Co_3 on α-cristobalite SiO2(101) with 4.9 Cl/nm², lowest form found, unreacted with the surface; r2SCAN+rVV10 (remark: this method missed its lab check; may include a change of the surface itself; rests on an intact structure that is metastable against reacting with the surface); average binding energy per atom of the supported cluster, free-atom reference (positive = bound) 1.79 eV
hydroxylated HfO2(-111) of the monoclinic phase, with 2.3 terminal and 2.3 bridging OH groups per nm², reaction OH* + HCOOH → O2CH* + H2O (surface group's replacement), 1.31 nm² cell; r2SCAN+rVV10 (remark: not checked against measurements); reaction energy with reactants and products at infinite separation -0.77 eV; final-state energy with the by-product desorbed, referenced to the isolated reactants (best site found) -1.09 eV; energy of reaction with all products still adsorbed, relative to the isolated reactants -1.82 eV; gaseous product desorption energy 1.05 eV
gas-phase proton-transfer reaction TiF4 + HBr → TiBrF3 + HF; ωB97X-D3(BJ); activation entropy at 298 K and 1 bar relative to the separated reactants on the singlet surface -129.5 J/(mol K); change in zero-point energy on going from the free reactants to the singlet transition state 0.4 kJ/mol
bare Ni(100), etch step SF6(g) → 2 F (each on 2 Ni) + SF4 (on 2 Ni), where the SF4 is held only through its F, with no bond from its S to the surface (SF6 breaking its S-F bond), 0.96 nm² cell; r2SCAN+rVV10; net Bader charge on the reacting S atom at the saddle point 3.49 e; net Bader charge on the reacting F atom at the saddle point -0.61 e
cubic Y2O3 (Ia-3), Zr atom occupying an Y lattice site next to H in an interstitial position, charge -1, spin 1/2, on the Y site with 6 O at a mean 2.28 Å, about C1 symmetry, nucleus: Zr with 6 O at 2.15 to 2.26 Å, part of the defect and with the most spin; PBEsol on HSE06 geometries (remark: hardly checked against measurements for such a metal; the orbital term is left out, and may be large; the isotropic part lacks core polarization); axial hyperfine parameter b of ⁹¹Zr (defined by A∥ = a + 2b) -10.1 MHz
amorphous Ga-Zn oxide (Ga:Zn = 1:2), Zn atom (bonded to 4 O; 2.80 Å from the defect) at interstitial H (charge +1; as a hydroxyl; nearest metals Zn at 2.5 Å, Zn at 2.5 Å, Zn at 2.5 Å, Zn at 2.8 Å and Zn at 2.8 Å); r2SCAN (remark: such values missed their lab check; a learned potential made the glass); C_Q(⁶⁷Zn) -15.9 MHz; quadrupolar asymmetry 0.42
zinc-blende InP (F-43m), C atom occupying a P lattice site next to a S atom occupying a P lattice site, charge 0, atom: S with 4 In at 2.63 to 2.75 Å, part of the defect; PBEsol ΔSCF on r2SCAN geometries (remark: such values missed their lab check, which had only other elements; one k-point can split like atoms by about 0.3 eV); ΔE_B(S 2p) relative to S_P (q = +1) -0.31 eV
alpha-Al2O3 (R-3c), Mg on Al's site next to Y on Al's site, in its lowest form at each charge; DD-r2SCAN (remark: the supercell may bias an open shell's anisotropy; not checked against measurements); lowest eigenvalue of the elastic dipole tensor in charge state +1, with the Fermi level at the VBM (positive for lattice expansion) 27.6 eV; intermediate principal double-force moment of the defect (elastic dipole, positive = expansive), charge +1, Fermi level at the top of the valence band 32.8 eV; maximum eigenvalue of the elastic dipole tensor P_ij for q = +1 and E_F = E_VBM (positive = expansive) 39.3 eV
SiC (P6_3mc), Si-site Mg at an a-type TED, 4H polytype, Burgers vector 1/3⟨11-20⟩, line along [0001], glide plane (1-100), lowest core structure found, one defect per 10.1 Å of line; HSE06 on r2SCAN geometries (remark: not checked against measurements); bulk defect level (-1/-2) above E_v 1.13 eV
α-Ge, P–vacancy pair, at the measured lattice, charge -2, spin 1/2, about Cs symmetry, nucleus: Ge with 4 Ge at 2.45 to 2.49 Å, 4.33 Å from the atom with the most spin, mean of 2 alike; HSE06 (remark: probably depends on the cell's size; sensitive to the k-mesh); spin-up minus spin-down electron count in the atom's Voronoi cell 0.037 electrons; s-orbital spin population in the atom's PAW sphere 0.003 electrons; local p-channel spin population (PAW-sphere projection) 0.019 electrons; integrated d spin density inside the atomic PAW sphere 0.001 electrons
Sn at the coincidence interface of Cu(111) with two sheets of 2H-MoS2, one solute atom per 1.04 nm², matched at 19:12 surface cells, rotated by 6.6°, MoS2 strained by -0.2% and -0.2%; r2SCAN+rVV10 (remark: not checked against measurements; an idealized interface, with no sites tried inside the MoS2; includes a transfer of charge that parted faces wouldn't have); E_seg^FS, solute from a bulk substitutional site in Cu to the MoS2 fracture surface (negative = binding) 1.85 eV
second transition state in the aqueous cleavage of the Si-Si bond of SiH(SiH3)(OH)-SiH3 (a cluster model of silicon) by water (helped by NH3), 3 further explicit waters, etchant at 1 mol/L, associative path; at this point: Si-Si breaks; B3LYP-D4/C-PCM; Si–Si distance to the leaving group 3.119 Å; imaginary frequency magnitude 56 cm^-1
CHCCHCHCHC* → CCHCHCHC* + CH* on Pt(111); harmonic transition-state theory on r2SCAN+rVV10//rev-vdW-DF2 (remark: the same calculation in rev-vdW-DF2 missed its lab check on barriers); log10 of the forward rate constant in s⁻¹ at 200 °C 2.4; log10 of the forward rate constant in s⁻¹ at 300 °C 4.3; log10 of the forward rate constant in s⁻¹ at 400 °C 5.6; 300 °C reverse rate constant per site at unit coverages, log10(k/s⁻¹) -2.5
P on In's site near the interface of Al2O3 on In-terminated InP(001), 8.6 Å into the InP from interface 2, the lower cation-terminated (001) face of InP against Al2O3, at a site bonded to 4 P; HSE06 (remark: one site in one model; shallow levels aren't counted; a stable charge may be missing); thermodynamically stable charge state for E_F at the InP valence band maximum 1 e; most stable defect charge when the Fermi energy is at the bottom of the InP conduction band 0.00 e
CdTe (F-43m), Cu on an interstitial site at the Te core of the interstitial-type Frank partial dislocation, Burgers vector 1/3⟨111⟩, line along ⟨110⟩, fault plane (111), lowest core structure found, one defect per 18.5 Å of line; HSE06 on r2SCAN geometries (remark: the same calculation in r2SCAN missed its lab check in Si; the clean core has a lower form, which was corrected for; the core shifts or is rebuilt, so it depends on the defects' spacing; includes the potential of a charged line, which depends on the cell); dislocation binding energy of the defect with charge +1, positive if attractive 1.08 eV
RuAl(110) at a terrace F density of 1.0 per nm², etch step *RuF + *F → RuF2(g) (the Ru is an adatom, and takes F from the terrace), 1.00 nm² cell; r2SCAN+rVV10 (remark: r2SCAN+rVV10's magnetism here may be an artefact); Ru-F separation at the saddle point (bond formed in the reaction) 1.91 Å; Ru–F distance at the saddle point, shorter of two bonds broken by the reaction 3.95 Å; Ru-F interatomic distance at the saddle point, longer of two bonds the reaction breaks 3.95 Å; lower bound for the TS imaginary mode (magnitude) 69 cm^-1
bilayer of GaSe-type GaInS2 (S-In-Ga-S from the bottom) on PtSe2 midway between AbC AccA and AbC BaaB stacking, sites lettered from the bottom, anions in capitals, strained to a common lattice; LDA (remark: not checked against measurements); energy relative to AbC AccA stacking 22.02 meV per unit cell; interlayer gap Δz between the interfacial atomic planes 2.960 Å; out-of-plane potential difference (top minus bottom, in vacuum) 401.2 mV
formation of WH(PH2)(CO)5 from W(CO)5 and PH3 by gas-phase oxidative addition; ωB97M-V//ωB97X-D3(BJ) (remark: this method missed its lab check on transition metals' reaction enthalpies; a species has a lower, rearranged form); enthalpy change from reactants to products at 298 K -60.5 kJ/mol; ΔG_r at 1 bar and 100 °C -10.2 kJ/mol; ΔG_r at 1 bar and 200 °C 3.4 kJ/mol; ΔG_r at 1 bar and 300 °C 16.6 kJ/mol; ΔG_r at 1 bar and 400 °C 29.7 kJ/mol
bare (0001)-oriented Ru, band of the Si-C stretch of CH3 bonded to Si (one mode per cell) at the reacting site before the step SiMe3* → SiMe2* + Me* (earlier: SiMe3(NMe2) dissociates at its bond to NMe2), 1.0 nm² cell; PBEsol (remark: such values missed their lab check in r2SCAN+rVV10); band position (harmonic approximation) 652 cm^-1
BAs (F-43m), C on B's site at the coherent twin boundary on (111), a rotation twin, charge +1; PBEsol on rescaled r2SCAN geometries (VASP) (remark: not checked against measurements; uncertain by about 0.005 eV from the potential step across the fault); dopant segregation energy at the site closest to the fault plane, taken from the side of the polar fault with the lower dopant energy, negative values meaning segregation is favored 0.007 eV
wurtzite AlN (P63mc), Ge on Al's site next to O on N's site, charge +1, spin 1/2, about Cs symmetry, nucleus: N with 1 Ge at 1.90 Å and 3 Al at 1.90 to 1.93 Å, 1.9 Å from the atom with the most spin; DD-PBE0 on HSE06 geometries (remark: this charge is never the stable one); ¹⁴N isotropic hyperfine coupling constant 29.5 MHz; ¹⁴N anisotropic hyperfine constant b (A∥ = a + 2b) 5.48 MHz; e²Qq/h (¹⁴N) 1.80 MHz; spin-up minus spin-down electron count in the atom's Voronoi cell 0.108 electrons
Al7BN8 (Cm), Ru in an interstitial position, an ordered alloy; HSE06 (remark: a lower state may be missing; less sure for a partly filled d or f shell; the host's gap may be too narrow; this method missed its lab check); (+3/+2) CTL above the VBM 0.83 eV; (+3/+2) CTL below the CBM 4.21 eV; (+2/0) CTL above the VBM 2.14 eV; (+2/0) CTL below the CBM 2.91 eV; (0/-1) CTL above the VBM 3.47 eV; (0/-1) CTL below the CBM 1.57 eV
H_i near the interfaces of the Hf0.5Zr0.5O2/SiO2/Si(001) stack, 1.3 Å into the amorphous SiO2 from interface 1, the upper (001) face of Si against SiO2, bonded to 1 Si at charge +1, bonded to 1 Si at charge -1; HISS (remark: one site in one model; its rebonding leaves an atom further out short of a bond; not converged with the cell's size; its depth differs with its charge; the same calculation in HSE06 missed its lab check); trap energy E_T − E_V for the 0/-1 transition, referenced to the Si valence band 0.90 eV
a-Ta2O5 functionalized with OH at 4.7 groups/nm², surface O atom (bonded to Ta, and to Ta of the adsorbate; 1.0 Å below the adsorbate-free surface's top heavy atom) beside the adsorbed product of the step O-H* + TaCl5 → O-TaCl4* + HCl, coverage 0.79 per nm²; r2SCAN ΔSCF on r2SCAN+rVV10 geometries (remark: its lab check passed, but had no case like this; one small patch, and a learned potential made the glass; the surface is metastable, as it has a lower form; the product may have lower forms); O 1s BE (vs. E_vac of the adsorbate-free surface, one-point calibration to experiment) 535.96 eV; oxygen 1s core-electron binding energy shift (ΔCEBE) from the same level in the substrate 0.72 eV; initial-state contribution to the O 1s core-level shift relative to the substrate peak 0.58 eV; O 1s final-state shift vs. the substrate line 0.14 eV
parallel-plate capacitor of wurtzite-type Al0.67Sc0.33N(0001) with both Mo(110) plates grounded, 8 cation planes thick, ordered alloy with zigzag chains of the rarer cation, at +2% biaxial strain, bcc Mo strained to fit the film, abrupt single-domain model, at the interface that the polarization points toward; r2SCAN+rVV10 (remark: not checked against measurements; the electrode is strained by up to 5.7%); interface distance d from the film's terminal cations to the electrode's first atomic layer 2.53 Å; Δz_buckling (first electrode layer) 0.40 Å; Bader charge per unit area of the electrode half nearer the interface -2.80 e/nm²; average net Bader charge of the outermost N in the film -2.21 e; max. height of film N above the film's terminating cation layer -0.31 Å
tetragonal GeO2, As atom occupying a Ge lattice site next to a N atom occupying an O lattice site, charge +1, spin 1/2, about Cs symmetry, nucleus: O with 1 As at 1.86 Å and 2 Ge at 1.93 Å, 2.63 Å from the atom with the most spin, mean of 2 alike; HSE06; ¹⁷O principal hyperfine coupling constant (smallest in magnitude) -1.90 MHz; intermediate-magnitude principal value of the ¹⁷O hyperfine tensor -2.49 MHz; ¹⁷O A-tensor eigenvalue of largest magnitude -15.9 MHz; core-polarization contribution to the ¹⁷O isotropic hyperfine coupling constant 3.21 MHz
O-deficient site (V_O) with added H close to the a-ZrO2/a-Al2O3 interface, 0.1 Å into the amorphous Al2O3 from interface 1; TASK (remark: one site in one model; the defect moves or rebonds away from this site; includes a wider rearrangement of the stack; the same calculation in HSE06 missed its lab check); defect level (+1/0) above E_V of a-ZrO2 3.63 eV
glassy Ga2O3, Ga atom (bonded to 5 O; 3.24 Å from the defect) at an O vacancy holding two H (charge +2; as one H on metal and a hydroxyl; the missing O was bonded to 3 Ga; nearest metals Ga at 1.8 Å, Ga at 1.9 Å, Ga at 2.3 Å, Ga at 3.0 Å and Ga at 3.7 Å); HSE06 on r2SCAN geometries (remark: such values missed their lab check; a learned potential made the glass); ⁷¹Ga NMR quadrupolar coupling parameter C_Q 8.2 MHz
gas-phase dissociative ionization e⁻ + RhCp(vtms)(CO) → RhCp(vtms) + CO⁺ + 2 e⁻, vtms: vinyltrimethylsilane; B2GP-PLYP-D3(BJ)//ωB97X-D3(BJ) (remark: not checked against measurements); thermodynamic energy threshold E_thr at 0 K 15.94 eV
amorphous Ga-Zn oxide (Ga:Zn = 5:1), Ga atom (bonded to 4 O at 1.80 to 1.89 Å) (the higher in coupling of 2 such), defect-free, quenched sample 4; r2SCAN with semicore states (remark: such values missed their lab check; a learned potential made the glass); ⁷¹Ga NMR quadrupolar coupling parameter C_Q 18.3 MHz
amorphous GeSe, reaction Ge-Ge + H2S → Ge-SH + H-Ge of one molecule with one Ge-Ge bond, at one 2.5 Å bond picked for a low product and as typical, with the attacked Ge bonded to 3 Se and 1 Ge, and the leaving Ge to 4 Ge at angles of 82°, 107° and 112° to the bond, with the molecule beside it, before it reacts; r2SCAN+rVV10 (remark: a learned potential made the glass); d(Ge_attacked–Ge_leaving) 2.47 Å; Ge–S distance (attacked atom to the molecule's S) 3.24 Å; distance between the attacking molecule's sulfur and the transferring hydrogen 1.35 Å; d(Ge_leaving–H_transferred) 4.45 Å
reaction AlH(N(CH3)2)* → Al(N(CH3)2)* + H* on Al/Cu-terminated θ-CuAl2(101); rev-vdW-DF2 (remark: this method puts whole depositions too far uphill); reaction energy for separately adsorbed reactants and products -0.06 eV